First-principles data

PbZrO3 (Pbam), Sr on Zr's site by the study of a defect (r²SCAN, against HSE06's band edges) => defect formation energy for a midgap Fermi level, minimized over the allowed atomic chemical potentials 0.98 eV
mercury zinc sulfide (HgZn3S4) (Pmn2_1, #31), Au replacing Hg (Au_Hg) by the study of a defect (r²SCAN, against HSE06's band edges, with one trapped carrier's self-interaction removed) => defect formation energy for a midgap Fermi level, minimized over the allowed atomic chemical potentials 0.93 eV
scandium rhodium oxide (Sc3RhO6) (R-3, #148), interstitial F atom (F_i) by the study of a defect (r²SCAN, against HSE06's band edges, with one trapped carrier's self-interaction removed) => defect formation energy for a midgap Fermi level, minimized over the allowed atomic chemical potentials 1.14 eV, formation energy of the interstitial with the Fermi level at midgap, referenced to the pure element -2.08 eV, defect formation energy E_f (most stable site, EF at mid-gap, growth conditions favoring the defect) 1.14 eV
MgZn3Se4 (P-43m), As on Se's site by the study of a defect (r²SCAN, against HSE06's band edges) => defect formation energy for a midgap Fermi level, minimized over the allowed atomic chemical potentials 0.82 eV
Hf2ON2 (P1), interstitial Si by the study of a defect (r²SCAN, against HSE06's band edges) => defect formation energy for a midgap Fermi level, minimized over the allowed atomic chemical potentials 1.76 eV, formation energy of the interstitial with the Fermi level at midgap, referenced to the pure element 0.85 eV
silver cadmium tin telluride (Ag2CdSnTe4) (I-42m, #121), interstitial F atom (F_i) by the study of a defect (r²SCAN, against HSE06's band edges) => defect formation energy for a midgap Fermi level, minimized over the allowed atomic chemical potentials 0.84 eV, formation energy of the interstitial with the Fermi level at midgap, referenced to the pure element -2.44 eV
alpha-tetraarsenic tetrasulfide, interstitial Cl atom (Cl_i) by the study of a defect (r²SCAN+rVV10, against HSE06's band edges) => defect formation energy for a midgap Fermi level, minimized over the allowed atomic chemical potentials 1.41 eV, formation energy of the interstitial with the Fermi level at midgap, referenced to the pure element 0.21 eV
Bi1 Ca1 F1 Se2 (P4/nmm, #129), interstitial H atom (H_i) by the study of a defect (r²SCAN+rVV10, against HSE06's band edges) => defect formation energy for a midgap Fermi level, minimized over the allowed atomic chemical potentials 0.88 eV
Sr2Zr7O16 (R-3), interstitial Mg by the study of a defect (r²SCAN, against HSE06's band edges) => defect formation energy for a midgap Fermi level, minimized over the allowed atomic chemical potentials -0.57 eV, formation energy of the interstitial with the Fermi level at midgap, referenced to the pure element -1.07 eV
Sr9Sn3O2 (P-3m1), interstitial Cl by the study of a defect (r²SCAN, against HSE06's band edges) => defect formation energy for a midgap Fermi level, minimized over the allowed atomic chemical potentials 0.34 eV, formation energy of the interstitial with the Fermi level at midgap, referenced to the pure element -3.99 eV
Ga2 Ge1 Mg1 N4 (I-42m, #121), interstitial Mn atom (Mn_i) by the study of a defect (r²SCAN, against HSE06's band edges) => defect formation energy for a midgap Fermi level, minimized over the allowed atomic chemical potentials 3.88 eV, formation energy of the interstitial with the Fermi level at midgap, referenced to the pure element 3.40 eV
Mg2GeO4 (magnesium orthogermanate) (Fd-3m, #227), Ca replacing Ge (Ca_Ge) by the study of a defect (r²SCAN, against HSE06's band edges, with one trapped carrier's self-interaction removed) => defect formation energy for a midgap Fermi level, minimized over the allowed atomic chemical potentials 3.99 eV
polar orthorhombic zirconia, Ti replacing Zr (Ti_Zr) by the study of a defect (r²SCAN, against HSE06's band edges) => defect formation energy for a midgap Fermi level, minimized over the allowed atomic chemical potentials 0.70 eV
lanthanum scandium oxide (La3ScO6) (R-3, #148), interstitial Zn atom (Zn_i) by the study of a defect (r²SCAN, against HSE06's band edges) => defect formation energy for a midgap Fermi level, minimized over the allowed atomic chemical potentials 1.48 eV, formation energy of the interstitial with the Fermi level at midgap, referenced to the pure element 1.48 eV
Ag3PS4 (Pmn21), interstitial H by the study of a defect (r²SCAN, against HSE06's band edges) => defect formation energy for a midgap Fermi level, minimized over the allowed atomic chemical potentials 1.53 eV
La3BiO6 (R-3), interstitial S by the study of a defect (r²SCAN, against HSE06's band edges) => defect formation energy for a midgap Fermi level, minimized over the allowed atomic chemical potentials 1.75 eV, formation energy of the interstitial with the Fermi level at midgap, referenced to the pure element 0.49 eV